| compound | case | functional | remark | ΔEf at +2% biaxial strain in the (001) plane, lowest-energy defect orientation, q = 0 [meV] |
|---|---|---|---|---|
| cubic boron monoarsenide | hydrogen interstitial defect adjacent to substitutional silicon on the arsenic site, in its lowest form at each charge | HSE | it may have changed its form; not checked against measurements | -144 |